crystal, system, functional, remark, result
"Ge(111), with one Br on each top Ge atom", "etch step Cl2(g) → Cl (on a further Br) + Cl (on a further Ge), with the surface's Ge-Br parted, which frees BrCl (the first reaction of Cl2 near the Ge-Ge back bond of (*Ge)3GeBr), 1.25 nm² cell", r2SCAN+rVV10, this method missed its lab check on barriers; another bond may react more easily, activation barrier (from the adsorbed state) 2.20 eV; transition-state energy (relative to the separated reactants) 2.02 eV; reverse barrier 2.52 eV; overall barrier (largest rise from any state to a later one) 2.20 eV
SiO2(101) surface (α-cristobalite) bearing 4.9 OH/nm² as single silanols, "reaction O-SiHCl2* + O3 → O-SiCl2(OOOH)* (oxidant's insertion; following O-H* + SiHCl3 → O-SiHCl2* + HCl; the grafted Si is bonded to one O of the surface), surface cell area 1.63 nm²", HSE06-D3(BJ)//r2SCAN+rVV10, not checked against measurements; one determinant describes ozone poorly, activation barrier (from the adsorbed state) 0.52 eV; transition-state energy (relative to the separated reactants) 0.32 eV; reverse barrier 3.86 eV; overall barrier (largest rise from any state to a later one) 0.52 eV
(2×1)-reconstructed Si(100) surface with each dimer atom capped by a single H, "etch step (*Si)2(*SiH)SiBr + Br2(g) → (*Si)2SiBr2 + *SiHBr (Br2 breaking the Si-Si dimer bond), 1.18 nm² supercell", rev-vdW-DF2//r2SCAN+rVV10, "r2SCAN+rVV10 missed its lab check on barriers; a lower path may exist; for an etchant aimed at that atom, though a free one may go elsewhere", activation barrier (from the adsorbed state) 0.37 eV; transition-state energy (relative to the separated reactants) -0.06 eV; overall barrier (largest rise from any state to a later one) 0.37 eV
β-Si3N4(0001) with surface Si-H and NH densities of 6.0 and 6.0 nm⁻², "etch step (*N)2(*NH)SiH + H2O(g) → (*N)2(*NH)Si(OH) + H2(g) (H2O replacing H), 1.50 nm² supercell", RPBE//r2SCAN+rVV10, r2SCAN+rVV10 missed its lab check on barriers, "activation barrier (from the adsorbed state) 1.84 eV; transition-state energy (relative to the separated reactants) 1.88 eV; reverse barrier (from the adsorbed products) 2.59 eV; overall barrier (largest rise from any state to a later one, desorption included) 1.88 eV"